First-principles data

compound & symmetry & case & functional & remark & substitution energy [eV] \\
\hline
Ca4AuBi3 & P4/mmm & Ag substituting for Au, 1 in 4 & PBEsol & - & 0.8 \\
NbMoRuC & P-6m2 & Zr substituting for Nb, 1 in 8 & PBEsol & - & -0.2 \\
ZrS3 & P21/m & substitutional In impurity at the Zr site, 1 in 8 & rVV10 & - & 4.9 \\
Cu2CdSnTe4 & I-42m & substitutional Ir impurity at the Cd site, 1 in 4 & optB86b-vdW & doubtful: it includes the strain energy of another functional's geometry & 1.9 \\
BeCdSe2 & I-42d & Ga substituting for Be, 1 in 8 & PBEsol & - & 1.6 \\
MoP & P3m1 & Zr substituting for Mo, 1 in 18 & SOGGA & doubtful: it includes the strain energy of another functional's geometry & -0.6 \\
Ta7NbC8 & P2/m & substitutional B impurity at the C site (site 4 of 4), 1 in 16 & SG4 & doubtful: it includes the strain energy of another functional's geometry & 0.0 \\
ZrRhNiIn & F-43m & substitutional Cd impurity at the In site, 1 in 8 & MACE-MPA-0 (machine-learned potential) & - & 0.5 \\
3R-AgAlO2 & - & substitutional Sb impurity at the Al site, 1 in 16 & WC & doubtful: it includes the strain energy of another functional's geometry & 7.6 \\
YCo2Ge2 & Cmme & substitutional Al impurity at the Co site (5-fold site), 1 in 12 & MACE-MPA-0 (machine-learned potential) & - & 0.7 \\
Cu2GeS3 & Imm2 & substitutional Mn impurity at the Ge site, 1 in 5 & PET-OMat-S (machine-learned potential) & - & -0.5 \\
L12 TiRh3 & - & substitutional Cr impurity at the Ti site, 1 in 8 & PBEsol & - & 2.0 \\